Computed values

HfSTe (P-6m2, no. 187), Se on the S site, 1 of 8 replaced by vdW-DF2 -> density of states within about 0.4 eV of the Fermi level 0.536 states/eV per atom
TiMo3CN3 (P3m1) by PBE -> density of states within about 0.4 eV of the Fermi level 0.457 states/eV per atom
TiHf2CN2 (P3m1, no. 156), neutral Hf monovacancy (next to 6 N), supercell size: 24 atoms by PBE -> density of states within about 0.4 eV of the Fermi level 0.199 states/eV per atom
ThB6 (Pm-3m, no. 221), neutral H interstitial, supercell size: 28 atoms by r2SCAN -> density of states within about 0.4 eV of the Fermi level 0.208 states/eV per atom
MoSi4C5 (P3m1, no. 156) by rVV10 -> density of states within about 0.4 eV of the Fermi level 0.232 states/eV per atom
HfPtSe4 (P-3m1), Sn substituting for Pt, 1 in 4 by rev-vdW-DF2 (remark: doubtful: the average over energy may be far from the value at the Fermi level itself, and can even change the other way) -> density of states within about 0.4 eV of the Fermi level 0.107 states/eV per atom
ZrN (P63/mmc, no. 194), neutral N monovacancy, 36-atom simulation cell, +1.5% equibiaxial strain parallel to (0001) by rSCAN -> density of states within about 0.4 eV of the Fermi level 0.265 states/eV per atom
NbMoSe4 (P-6m2) by PBE+rVV10L -> density of states within about 0.4 eV of the Fermi level 0.393 states/eV per atom
Nb2Ta3N5 (Amm2, no. 38), S on the N site (site 2 of 5), dopant: S, 10% by LDA -> density of states within about 0.4 eV of the Fermi level 0.144 states/eV per atom
MoWNb2S8 (Pmm2, no. 25), neutral Mo on the S site (site 4 of 4), supercell size: 24 atoms by rev-vdW-DF2 -> density of states within about 0.4 eV of the Fermi level 0.451 states/eV per atom
Al3N2P (P3m1, no. 156), C on the N site (site 4 of 4), dopant: C, 25% by PBE -> density of states within about 0.4 eV of the Fermi level 0.122 states/eV per atom
TaSiC2 (P63mc, no. 186) by PBEsol -> density of states within about 0.4 eV of the Fermi level 0.342 states/eV per atom
Co6TiSi2Ge4 (P-6m2, no. 187) by PBEsol -> density of states within about 0.4 eV of the Fermi level 0.709 states/eV per atom, energy of mixing from TiCo6Ge6 and TiCo6Si6 in the P6/mmm structure -1.323 meV/atom
AlFe2Mo (I4/mmm, no. 139) by PBEsol -> density of states within about 0.4 eV of the Fermi level 0.702 states/eV per atom, largest spin moment on one atom 0.975 μB
TiW2HfSi4 (Pmm2) by PBE+SOC -> density of states within about 0.4 eV of the Fermi level 0.512 states/eV per atom
PtPdSTe (Pmm2, no. 25), neutral Pd on the Pt site, supercell size: 32 atoms by PBE (remark: doubtful) -> density of states within about 0.4 eV of the Fermi level 0.230 states/eV per atom
ZnAgPt2 (Pmmm, no. 47), neutral Pt on the Zn site, in-plane biaxial strain of +1%, (100)-oriented ({100} in the tetragonal setting), supercell size 32 atoms by PBE -> density of states within about 0.4 eV of the Fermi level 0.438 states/eV per atom
Zn3As2P4 (P-43m, no. 215) by PBE -> density of states within about 0.4 eV of the Fermi level 0.236 states/eV per atom
MoTaS2Se2 (P3m1, no. 156), neutral S monovacancy (next to 3 Ta), supercell size: 24 atoms by PBE+D3(BJ) (remark: doubtful) -> density of states within about 0.4 eV of the Fermi level 0.329 states/eV per atom
B3N2P (P3m1, no. 156), neutral P monovacancy, supercell size: 24 atoms by r2SCAN -> density of states within about 0.4 eV of the Fermi level 0.133 states/eV per atom
PdCo3Si4 (R3, no. 146), Ga on the Si site (next to 6 Co, 1 Pd and 6 Si), dopant: Ga, 6.25% by PBEsol -> density of states within about 0.4 eV of the Fermi level 0.325 states/eV per atom
infinite-layer CuCaO2, neutral O monovacancy, supercell size: 32 atoms by vdW-DF2 -> density of states within about 0.4 eV of the Fermi level 0.169 states/eV per atom
NiPtFeMn (P4mm, no. 99) by r2SCAN -> density of states within about 0.4 eV of the Fermi level 0.567 states/eV per atom, spin polarisation near the Fermi level -44.53 %, largest spin moment on one atom 3.685 μB
Si6CGe5 (P3m1, no. 156), vanadium on the Si site (site 6 of 6), 1 of 18 replaced by PBE -> density of states within about 0.4 eV of the Fermi level 0.151 states/eV per atom, spin polarisation near the Fermi level 35.00 %, net spin moment of the cell 1.26 μB, largest spin moment on one atom 1.488 μB